According to r2SCAN, SrMgIn₂Al [No. 119] has an absorption cross section per particle volume (C_abs/V) for a small sphere immersed in water, 400 to 700 nm of 12 μm²/μm³ and an absorption cross section per particle volume (C_abs/V) for a small sphere immersed in water, 700 to 1350 nm of 5.2 μm²/μm³.